Calculated properties

Formula & Space group & Case & Theory & Remark & Result \\
\hline
cubic silver tantalate & - & - & r2SCAN & - & bulk modulus K 227 GPa \\
9R perovskite barium metasilicate & - & +1.5% (0001) biaxial strain & WC & - & calculated VBM–CBM gap 3.20 eV \\
As2SeO6 & Ccce & - & PBEsol & - & me* 0.59 mₑ \\
CdGa2HfO6 & P-6m2 & - & SevenNet-0 (machine-learned potential) & without LO-TO splitting & ω_max(Γ) 723 1/cm \\
Sc3Au2In & P4/mmm & - & MN12-SX & - & calculated VBM–CBM gap 0.00 eV \\
TiRuAl2 & F-43m & +0.75% (111) biaxial strain & PBEsol & - & me* 0.40 mₑ \\
CsCdCoH6 & P312 & external pressure of 3 GPa & PBEsol & - & me* 0.90 mₑ \\
In4Al3Sb7 & R3m & +3% (0001) biaxial strain & LDA & doubtful: the gap is so narrow that the bands may be crossed or inverted & calculated min. direct gap 0.087 eV \\
CoPd4In5 & P4/mmm & - & r2SCAN & doubtful: it includes the strain energy of another functional's geometry & ΔHf -0.42 eV/atom \\
CaMn2O5 & Pmmn & +3% uniaxial deformation along [001], cell otherwise fixed & AM05 & - & calculated min. direct gap 0.412 eV \\
Y4Sb3Se & Pmm2 & - & mBEEF & - & density of states N(E) averaged over approximately EF ± 0.2 eV 0.336 states/eV per atom \\
CdZn3S2Se2 & Cmm2 & cell parameters taken from PbZn3S2Se2 & PBEsol & - & mean nearest-neighbour distance 2.410 Å; average distance from the Cd site to its 4 nearest neighbors 2.617 Å \\
rutile-type iridium oxide & - & - & r2SCAN & - & density of states N(E) averaged over approximately EF ± 0.2 eV 0.472 states/eV per atom \\
CoPd2 & C2/m & in the ferromagnetic phase & HSE06 & - & calculated VBM–CBM gap 0.00 eV \\
Pd10CdGaAs2 & Pmmm & +0.5% biaxial strain in the (100) plane & PBEsol & - & density of states N(E) averaged over approximately EF ± 0.4 eV 0.333 states/eV per atom; strain energy 0.434 meV per atom; mean biaxial stress (tension positive) 0.940 GPa \\
Al7As3Bi4 & R3m & - & HSE06 & doubtful: it includes the strain energy of another functional's geometry & ΔHf -0.22 eV/atom \\